Simulation summary

Formula, Space group, Case, Method, Remark, Result
HfZrO4, P21, "K on Zr's site, an ordered alloy, with the pure elements as reservoirs", rev-vdW-DF2 with HSE06 band edges, not checked against measurements, defect formation energy at mid-gap 7.61 eV; stable charge state q at midgap EF -3 e
ordered In0.5Al0.5P, P-4m2, "point defect Be_{In}, using elemental reference phases for the atomic chemical potentials", r2SCAN with HSE06 band edges, not checked against measurements, defect formation energy at mid-gap 0.28 eV; stable charge state q at midgap EF -1 e
luzonite Ga0.75Al0.25As, -, "point defect P_{As}, chemically ordered alloy, elemental reservoirs (Δμi = 0 for all species)", rev-vdW-DF2 with HSE06 band edges, not checked against measurements, defect formation energy at mid-gap -0.17 eV; stable charge state q at midgap EF 0.00 e
MgZn7Se8, F-43m, "Sr on Zn's site, an ordered alloy, on the 4b site with 4 Se neighbours at a mean 2.47 Å, with the pure elements as reservoirs", hybrid DFT (HSE06), not checked against measurements, defect formation energy at mid-gap -1.13 eV; stable charge state q at midgap EF 0.00 e; formation energy in the 0 charge state with the Fermi level at the valence band maximum -1.13 eV
ordered GeSe0.25S0.75, P-1, "point defect Ir_{Ge}, ordered alloy, Wyckoff position 2i, coordination 2 S + 1 Se, d_avg = 2.48 Å, Δμ = 0 relative to the pure elements", hybrid DFT (HSE06), a hybrid suits this metal reservoir poorly; not checked against measurements, defect formation energy at mid-gap 0.59 eV; stable charge state q at midgap EF -1 e; formation energy in the +1 charge state with the Fermi level at the valence band maximum -0.10 eV; formation energy in the 0 charge state with the Fermi level at the valence band maximum 0.62 eV; formation energy in the -1 charge state with the Fermi level at the valence band maximum 1.41 eV; formation energy in the -2 charge state with the Fermi level at the valence band maximum 2.63 eV
rhombohedral Sb2Te3, R-3m, "interstitial K, with the pure elements as reservoirs", rev-vdW-DF2 with HSE06 band edges, an unsure finite-size correction; a lower state may be missing; not converged with the cell's size; not checked against measurements, defect formation energy at mid-gap -0.15 eV; stable charge state q at midgap EF 1 e
PZT 50/50 (Pb2ZrTiO6), R3m, "point defect Mn_{Zr}, using elemental reference phases for the atomic chemical potentials", hybrid DFT (HSE06), a hybrid suits this metal reservoir poorly; not checked against measurements, defect formation energy at mid-gap 4.80 eV; stable charge state q at midgap EF -2 e; formation energy in the +3 charge state with the Fermi level at the valence band maximum 4.66 eV; formation energy in the 0 charge state with the Fermi level at the valence band maximum 5.37 eV; formation energy in the -1 charge state with the Fermi level at the valence band maximum 6.82 eV; formation energy in the -2 charge state with the Fermi level at the valence band maximum 8.72 eV
2H-molybdenum diselenide, -, "point defect Cd_{Mo}, using elemental reference phases for the atomic chemical potentials", r2SCAN+rVV10 with HSE06 band edges, not checked against measurements, defect formation energy at mid-gap 4.52 eV; stable charge state q at midgap EF -1 e
zinc-blende ZnTe, -, "point defect Be_{Zn}, using elemental reference phases for the atomic chemical potentials", hybrid DFT (HSE06), not checked against measurements, defect formation energy at mid-gap 0.28 eV; stable charge state q at midgap EF 0.00 e; formation energy in the 0 charge state with the Fermi level at the valence band maximum 0.28 eV
ordered ZnSe0.25S0.75, P-43m, "point defect B_{Se}, chemically ordered alloy, elemental reservoirs (Δμi = 0 for all species)", hybrid DFT (HSE06), not checked against measurements, defect formation energy at mid-gap 6.05 eV; stable charge state q at midgap EF -1 e; formation energy in the +3 charge state with the Fermi level at the valence band maximum 2.81 eV; formation energy in the +1 charge state with the Fermi level at the valence band maximum 5.09 eV; formation energy in the -1 charge state with the Fermi level at the valence band maximum 7.57 eV; formation energy in the -2 charge state with the Fermi level at the valence band maximum 9.96 eV
ordered Mg0.75Cd0.25Te, P-43m, "point defect Ga_{Mg}, chemically ordered alloy, elemental reservoirs (Δμi = 0 for all species)", hybrid DFT (HSE06), not checked against measurements, defect formation energy at mid-gap 1.45 eV; stable charge state q at midgap EF 1 e; formation energy in the +1 charge state with the Fermi level at the valence band maximum 0.07 eV; formation energy in the 0 charge state with the Fermi level at the valence band maximum 2.21 eV; formation energy in the -1 charge state with the Fermi level at the valence band maximum 4.37 eV
1T-hafnium disulphide, -, "point defect Ar_{i}, using elemental reference phases for the atomic chemical potentials", hybrid DFT (HSE06), a lower state may be missing; not checked against measurements, defect formation energy at mid-gap 3.25 eV; stable charge state q at midgap EF 0.00 e; formation energy in the 0 charge state with the Fermi level at the valence band maximum 3.25 eV
GaAl3P4, P-43m, "Sn on P's site, an ordered alloy, with the pure elements as reservoirs", rev-vdW-DF2 with HSE06 band edges, not checked against measurements, defect formation energy at mid-gap 3.01 eV; stable charge state q at midgap EF -1 e
rhombohedral lanthanum aluminum oxide, R-3c, "point defect Ni_{i}, using elemental reference phases for the atomic chemical potentials", r2SCAN with HSE06 band edges, a lower state may be missing; not checked against measurements, defect formation energy at mid-gap 4.19 eV; stable charge state q at midgap EF 1 e
ordered Ga0.125Al0.875N, Cm, "point defect Ag_{i}, chemically ordered alloy, elemental reservoirs (Δμi = 0 for all species)", rev-vdW-DF2 with HSE06 band edges, a lower state may be missing; not checked against measurements, defect formation energy at mid-gap 7.64 eV; stable charge state q at midgap EF 1 e
GeSi3, P-4m2, "interstitial Pt, an ordered alloy, in the growth that favours it most, with chemical potentials relative to the elements of -1.38 eV for Pt", r2SCAN with HSE06 band edges, a lower state may be missing; not checked against measurements, defect formation energy at mid-gap 2.61 eV
ordered Mg0.5Zn0.5O, Pmc21, "point defect Ni_{Mg}, chemically ordered alloy, elemental reservoirs (Δμi = 0 for all species)", rev-vdW-DF2 with HSE06 band edges, not checked against measurements, defect formation energy at mid-gap 4.59 eV; stable charge state q at midgap EF 1 e
rhombohedral LN, R3c, "point defect Cu_{Nb}, using elemental reference phases for the atomic chemical potentials", rev-vdW-DF2 with HSE06 band edges, not checked against measurements, defect formation energy at mid-gap 9.68 eV; stable charge state q at midgap EF -2 e
4H-silicon carbide, P63mc, "point defect As_{i}, using elemental reference phases for the atomic chemical potentials", r2SCAN with HSE06 band edges, a lower state may be missing; the guest may have taken a host atom's site; not checked against measurements, defect formation energy at mid-gap 9.20 eV; stable charge state q at midgap EF 1 e
ordered AlSb0.125As0.875, F-43m, "point defect Mg_{Al}, ordered alloy, 16e, first shell of 3 As and 1 Sb at 2.49 Å on average, atoms exchanged with elemental reservoirs", r2SCAN with HSE06 band edges, not checked against measurements, defect formation energy at mid-gap 0.53 eV; stable charge state q at midgap EF -1 e
antiferroelectric lead zirconium oxide, -, "point defect Ge_{Pb}, at the 4g position with 4 O nearest neighbors at 2.50 Å on average, using the elemental phases as reservoirs", hybrid DFT (HSE06), not checked against measurements, defect formation energy at mid-gap 0.21 eV; stable charge state q at midgap EF 0.00 e; formation energy in the +2 charge state with the Fermi level at the valence band maximum -3.14 eV; formation energy in the 0 charge state with the Fermi level at the valence band maximum 0.21 eV; formation energy in the -2 charge state with the Fermi level at the valence band maximum 7.83 eV
argutite (germanium oxide), -, "point defect Co_{i}, using elemental reference phases for the atomic chemical potentials", rev-vdW-DF2 with HSE06 band edges, a lower state may be missing; an unsure finite-size correction; not checked against measurements, defect formation energy at mid-gap 2.19 eV; stable charge state q at midgap EF 3 e
BiSbTe3, P2/m, "point defect W_{Bi}, chemically ordered alloy, elemental reservoirs (Δμi = 0 for all species)", rev-vdW-DF2 with HSE06 band edges, an unsure finite-size correction; not checked against measurements, defect formation energy at mid-gap 2.28 eV; stable charge state q at midgap EF 0.00 e
ordered Ga0.875Al0.125As, F-43m, "point defect Mg_{Al}, chemically ordered alloy, elemental reservoirs (Δμi = 0 for all species)", hybrid DFT (HSE06), not checked against measurements, defect formation energy at mid-gap 0.48 eV; stable charge state q at midgap EF -1 e; formation energy in the -1 charge state with the Fermi level at the valence band maximum 1.22 eV
zinc-blende indium(III) antimonide, F-43m, "point defect I_{Sb}, using elemental reference phases for the atomic chemical potentials", rev-vdW-DF2 with HSE06 band edges, an unsure finite-size correction; not checked against measurements, defect formation energy at mid-gap 0.05 eV; stable charge state q at midgap EF 2 e
Bi3SbTe6, R-3m, "point defect Si_{Te}, ordered alloy, Wyckoff position 6c with 3 Bi neighbors at an average distance of 3.07 Å, chemical potentials of the pure elements", rev-vdW-DF2 with HSE06 band edges, not checked against measurements, defect formation energy at mid-gap 1.96 eV; stable charge state q at midgap EF -2 e
arsenic(III) selenide (As2Se3), C2/m, "point defect Sr_{As}, Wyckoff position 4i, 3-fold coordinated by Se at 2.47 Å on average, Δμi = 0 for all elements (elemental references)", rev-vdW-DF2 with HSE06 band edges, not checked against measurements, defect formation energy at mid-gap -3.22 eV; stable charge state q at midgap EF -1 e
c-boron arsenide, -, "point defect K_{i}, using elemental reference phases for the atomic chemical potentials", hybrid DFT (HSE06), a lower state may be missing; not checked against measurements, defect formation energy at mid-gap 9.38 eV; stable charge state q at midgap EF 1 e; formation energy in the +1 charge state with the Fermi level at the valence band maximum 8.47 eV
Ga3AlP4, P-43m, "Co on Ga's site, an ordered alloy, with the pure elements as reservoirs", hybrid DFT (HSE06), a hybrid suits this metal reservoir poorly; not checked against measurements, defect formation energy at mid-gap 0.57 eV; stable charge state q at midgap EF -1 e; formation energy in the 0 charge state with the Fermi level at the valence band maximum 1.45 eV; formation energy in the -1 charge state with the Fermi level at the valence band maximum 1.71 eV
c-boron nitride, -, "point defect Ag_{i}, using elemental reference phases for the atomic chemical potentials", rev-vdW-DF2 with HSE06 band edges, a lower state may be missing; not converged with the cell's size; the guest may have taken a host atom's site; not checked against measurements, defect formation energy at mid-gap 19.35 eV; stable charge state q at midgap EF 1 e
InAl3P4, P-43m, "Ru on In's site, an ordered alloy, with the pure elements as reservoirs", r2SCAN with HSE06 band edges, not checked against measurements, defect formation energy at mid-gap 1.98 eV; stable charge state q at midgap EF 1 e
zinc-blende CdTe, F-43m, "Br on Te's site, with the pure elements as reservoirs", r2SCAN+rVV10 with HSE06 band edges, not checked against measurements, defect formation energy at mid-gap -0.31 eV; stable charge state q at midgap EF 1 e